Calculated properties

formula; space group; method; Fermi-level density of states [per eV per atom]
Mg2Pd21P6; Fm-3m; r²SCAN; 0.28
LaGa; P2₁2₁2₁, orthorhombic; r²SCAN; 0.62
CuInTiSe₃; Cmcm, orthorhombic; r²SCAN; 0.086
Ca₃Rh₄Si₄; I-43m, cubic; r²SCAN; 0.36
Hf₃InCN; P-3m1, trigonal; r²SCAN; 0.30
BaRhZn₃; Imma, orthorhombic; r²SCAN; 0.41
TaNbW4Mo2; P-4m2; r²SCAN; 0.42
Ca₆Pd₃Ag; P2₁/m, monoclinic; r²SCAN; 0.53
Ca₂PdPt₄Si₃; P-4m2, tetragonal; r²SCAN; 0.55
Pt₄Cu₃Al₂; P-3m1, trigonal; r²SCAN; 0.20
ScMo6S8; P1; r²SCAN; 0.51
La₂RuGa₁₂; P4/nbm, tetragonal; r²SCAN; 0.27
Sr₂CeBiO₆; P2₁/c, monoclinic; r²SCAN; 0.41
Ti₃TaCo₄; R-3m, rhombohedral; r²SCAN; 0.69
ScFeCo₂Sb₂; Pmn2₁, orthorhombic; r²SCAN; 0.27
Nb2NiRh; P4/mmm; r²SCAN; 0.89
Sc5Al2Sb; I4/mcm; r²SCAN; 0.72
ScB₂C₂; Pbam, orthorhombic; r²SCAN; 0.18
TaRhPt₂; I4/mmm, tetragonal; r²SCAN; 0.56
TiNi₁₄Zn; P4/mmm, tetragonal; r²SCAN; 1.07
Fe₂Ge; Pnma, orthorhombic; r²SCAN; 0.65
Zr₅Co₄Ru; P4/mmm, tetragonal; r²SCAN; 0.53
Nb₃InSn; P2₁/m, monoclinic; r²SCAN; 0.48
Ti₂Ni₄Al₃; P-3m1, trigonal; r²SCAN; 0.62